When amorphous indium silicon oxide (In:Si = 5:1 in atomic ratio) with interstitial hydrogen (N = 155 atoms, sample 1, E$_{F}$ − E$_{CBM}$ = 0, with respect to ½H$_{2}$) is calculated with HSE06 hybrid DFT (remark: a learned potential made the glass; not checked against measurements), the E$_{f}$ at the most stable site (q = +1) is -1.22 eV and the defect formation energy at the lowest-energy site (q = -1, only the hydride counted for q = -1) is 0.57 eV.
When amorphous tin zinc oxide (Sn:Zn = 1:2 in atomic ratio) with interstitial hydrogen (N = 154 atoms, sample 4, E$_{F}$ − E$_{CBM}$ = 0, with respect to ½H$_{2}$) is calculated with HSE06 (relaxed in HSE06) (remark: a learned potential made the glass; not checked against measurements), the E$_{f}$ at the most stable site (q = +1) is -1.06 eV and the defect formation energy at the lowest-energy site (q = -1, only the hydride counted for q = -1) is 0.76 eV.